When the (110) surface of Na3Li3Cl4I2 in P2/m (3.5 Å film) is calculated with PBEsol, the mean distance to the nearest neighbour is 2.437 Å, the distance between the film's outermost nuclei is 2.846 Å and the shortest distance between two atoms is 2.196 Å. We ran PBEsol on the (11-20) surface of GaAlP2 in P3m1 (7.7 Å film) and found that its mean distance to the nearest neighbour is 2.321 Å, its distance between the film's outermost nuclei is 6.176 Å and its shortest distance between two atoms is 2.294 Å. We ran PBE+D3(BJ) on an atomically thin sheet of Sb₄Se₃Te₃ in No. 6 (3 layers) and found that its mean distance to the nearest neighbour is 2.879 Å, its height between the outermost atoms is 26.78 Å and its mean spacing of the layers is 9.728 Å. When the (001) surface of LaNbO4 in I41/a (5.7 Å film) is calculated with PBEsol, the mean distance to the nearest neighbour is 1.940 Å, the distance between the film's outermost nuclei is 4.588 Å and the shortest distance between two atoms is 1.823 Å. We ran PBEsol on the (001) surface plane of stishovite (SiO₂) in No. 136 (4.0 Å film) and found that its mean distance to the nearest neighbour is 1.659 Å, its distance between the film's outermost nuclei is 2.946 Å and its shortest distance between two atoms is 1.632 Å. When a thin film exposing the (110) face of AlP (about 10 Å thick, with N for the outermost P) is calculated with PBEsol, the mean distance to the nearest neighbour is 2.112 Å, the height between the outermost atoms is 6.564 Å and the distance from a replaced site to the nearest atom of the rest of the film is 1.876 Å. When the (010) TiSiN₂O surface in No. 9 (11.6 Å film) is calculated with PBEsol, the mean distance to the nearest neighbour is 1.698 Å, the distance between the film's outermost nuclei is 11.21 Å and the shortest distance between two atoms is 1.614 Å. When the (101̄0) TiTaN₂ surface in No. 164 (5.1 Å film) is calculated with PBE, the mean distance to the nearest neighbour is 2.063 Å, the distance between the film's outermost nuclei is 3.738 Å and the shortest distance between two atoms is 1.992 Å. When the (100) Ag₂InGaSe₄ surface in No. 82 (6.0 Å film) is calculated with r2SCAN, the mean distance to the nearest neighbour is 2.431 Å, the distance between the film's outermost nuclei is 6.149 Å and the shortest distance between two atoms is 2.277 Å. We ran PBE on the (100) Co₂GeSi surface in No. 12 (5.8 Å film) and found that its mean distance to the nearest neighbour is 2.326 Å, its distance between the film's outermost nuclei is 4.335 Å and its shortest distance between two atoms is 2.264 Å. We ran PBEsol on the (101) HfO₂ surface in No. 137 (8.8 Å film) and found that its mean distance to the nearest neighbour is 2.079 Å, its distance between the film's outermost nuclei is 7.444 Å and its shortest distance between two atoms is 2.050 Å. When the (112̄0) Si₃CGe₂ surface in No. 156 (3.6 Å film) is calculated with PBEsol, the mean distance to the nearest neighbour is 2.084 Å, the distance between the film's outermost nuclei is 2.804 Å and the shortest distance between two atoms is 1.806 Å.